clean W(110), reaction Hf(NEtMe)4 → Hf(NEtMe)3* + NEtMe* (Hf(NEtMe)4 = tetrakis(ethylmethylamido)hafnium) at a full inhibitor layer of acetylacetone (enol) (bound by Hacac → C5H7O2* + ½ H2; 2.7 per nm²), 1.48 nm² cell by r2SCAN+rVV10 (remark: not checked against measurements; from a constrained structure, not a true saddle) → TS energy relative to separated reactants 5.57 eV, activation barrier from the adsorbed state 6.47 eV, increase in TS energy caused by the inhibitor, relative to the uninhibited surface, each at its best site 8.84 eV
amorphous Al2O3 with 7.2×10¹⁴ OH/cm², reaction MoCl5 → MoCl4* + Cl* at a full inhibitor layer of (dimethylamino)dimethyl(octyl)silane (bound by SiMe2(nOct)(NMe2) + H* → SiC10H23* + C2H7N; 2.7 per nm²), less one molecule per cell,, 1.11 nm² cell by optB88-vdW//r2SCAN+rVV10 (remark: not checked against measurements; energies may be too low, as the slab itself rearranged; from a constrained structure, not a true saddle; one patch of a glass that a learned potential made; the slab has a lower form; the top may be a constrained point on the way into the layer) → TS energy relative to separated reactants -0.77 eV, increase in TS energy caused by the inhibitor, relative to the uninhibited surface, each at its best site 0.81 eV
bare Cu(111), reaction C4H4N* + H2O → pyrrole + OH* at a full inhibitor layer of pyrrole (bound by pyrrole → C4H4N* + ½ H2; 4.0 per nm²), 1.48 nm² cell by rev-vdW-DF2//r2SCAN+rVV10 (remark: r2SCAN+rVV10 missed its lab check on layers' densities and losses) → TS energy relative to separated reactants -0.13 eV, reaction energy from the separated reactants to the adsorbed products -0.33 eV, reaction energy from the separated reactants to the separated products, with the surface annealed 0.42 eV
amorphous SiO2 with 4.1 OH per nm², reaction O-H* + InCp → O-In* + CpH (InCp = (cyclopentadienyl)indium), 1.45 nm² cell by ωB97M-V//r2SCAN+rVV10 (remark: r2SCAN+rVV10 missed its lab check on barriers; one patch of a glass that a learned potential made; the slab has a lower form) → TS energy relative to separated reactants 0.15 eV
amorphous SiOCN containing 11 atomic percent hydrogen (modeled as Si40O40N18C10H14), reaction Si-N + NH3 → Si-NH2 + H-N of one molecule with one Si-N bond, at one 1.77 Å bond picked as typical, with the attacked Si bonded to 1 O, 2 N and 1 C, and the leaving N to 3 Si at angles of 107° and 122° to the bond by r2SCAN+rVV10 (remark: barely checked against measurements; the glass is a bond-switching model; probably about 0.2 eV too low, to judge by coupled cluster on molecules; leaves out any barrier to the bond's final parting) → energy of the activated complex relative to the free gas and the bare glass 3.53 eV
clean TiN(100), reaction [C4H9O3P]H* + Ru(EtCp)2 → [C4H9O3P]Ru(EtCp)* + EtCpH (Ru(EtCp)2 = bis(ethylcyclopentadienyl)ruthenium) at a full inhibitor layer of butylphosphonic acid (bound by BuPO3H2 → PC4H10O3* + ½ H2; 5.6 per nm²), less one molecule per cell,, 1.78 nm² cell by rev-vdW-DF2//r2SCAN+rVV10 (remark: not checked against measurements; from a constrained structure, not a true saddle) → TS energy relative to separated reactants 6.37 eV, activation barrier from the adsorbed state 6.92 eV
amorphous HfO2 with 6.7×10¹⁴ OH/cm², reaction O-H* + Hf(OtBu)4 → O-Hf(OtBu)3* + tBuOH (Hf(OtBu)4 = tetrakis(tert-butoxo)hafnium) at a full inhibitor layer of butylphosphonic acid (bound by BuPO3H2 + OH* → PC4H10O3* + H2O; 3.3 per nm²), less one molecule per cell,, 1.19 nm² cell by rev-vdW-DF2//r2SCAN+rVV10 (remark: not checked against measurements; a surface atom is drawn up, over an unknown barrier; an unconfirmed saddle; one patch of a glass that a learned potential made) → TS energy relative to separated reactants -0.13 eV, increase in TS energy caused by the inhibitor, relative to the uninhibited surface, each at its best site 1.38 eV
clean Ru(0001), reaction Hf(NMe2)4 → C8H23HfN4* + H* (by C-H scission; Hf(NMe2)4 = tetrakis(dimethylamido)hafnium) at a full inhibitor layer of butylphosphonic acid (bound by BuPO3H2 → PC4H10O3* + ½ H2; 5.7 per nm²), less one molecule per cell,, 1.57 nm² cell by rev-vdW-DF2//r2SCAN+rVV10 (remark: not checked against measurements; from a constrained structure, not a true saddle; the reference layer relaxed to a lower form) → TS energy relative to separated reactants 4.12 eV, activation barrier from the adsorbed state 4.67 eV, increase in TS energy caused by the inhibitor, relative to the uninhibited surface, each at its best site 6.96 eV
a-Si3N4 surface bearing 4.3 NH2 groups and 4.3 NH groups per nm², reaction N-H* + RuCpEt(CO)2 → N-RuEt(CO)2* + CpH (RuCpEt(CO)2 = dicarbonyl(cyclopentadienyl)(ethyl)ruthenium) at a full inhibitor layer of acetylacetone (enol) (bound by Hacac + NH2* → C5H7O2* + NH3; 3.4 per nm²), less one molecule per cell,, 1.16 nm² cell by rev-vdW-DF2//r2SCAN+rVV10 (remark: not checked against measurements; an unconfirmed saddle; its edge-sharing tetrahedra may be unusually reactive; one patch of a glass that a learned potential made; the slab has a lower form) → TS energy relative to separated reactants 1.89 eV, activation barrier from the adsorbed state 2.67 eV, increase in TS energy caused by the inhibitor, relative to the uninhibited surface, each at its best site 1.01 eV
amorphous InGaZnO4 with 6.9 OH per nm², reaction O-H* + Hf(NMe2)4 → O-Hf(NMe2)3* + HNMe2 (first ligand exchange), 1.16 nm² cell by r2SCAN+rVV10 (remark: this method missed its lab check on barriers; a barrierless path may exist; a higher saddle may lie on the way; a lower path may exist; one patch of a glass that a learned potential made) → transition state energy with respect to the isolated reactants -1.41 eV, reverse activation barrier measured from the adsorbed final state 1.16 eV, ΔE‡_overall, largest rise from any state to a subsequent one, desorption step included 1.00 eV
hydroxylated monoclinic ZrO2 (-111) surface with a bridging OH density of 4.5 nm⁻², reaction O-H* + HfCl4 → O-HfCl3* + HCl at a full inhibitor layer of (dimethylamino)trimethylsilane (bound by SiMe3(NMe2) + H* → SiC3H9* + C2H7N; 3.0 per nm²), less one molecule per cell,, 1.33 nm² cell by ωB97M-V//r2SCAN+rVV10 (remark: not checked against measurements) → TS energy relative to separated reactants -1.77 eV, activation barrier from the adsorbed state 0.83 eV, increase in TS energy caused by the inhibitor, relative to the uninhibited surface, each at its best site 0.63 eV, reaction energy from the separated reactants to the adsorbed products -2.17 eV, reaction energy from the separated reactants to the separated products -1.89 eV
adsorbate-free GaN(10-10) with one In incorporated in the top layer at the closest like site not bonded to the reaction center, reaction NH3(g) → NH2* + H* (dissociative adsorption; NH2 goes to the Ga atom and H to the N atom) at two bonded surface atoms (bare Ga and bare N), 1.32 nm² cell by ωB97M-V//r2SCAN+rVV10 (remark: r2SCAN+rVV10 missed its lab check on barriers) → transition state energy with respect to the isolated reactants -0.64 eV, reverse reaction barrier 2.04 eV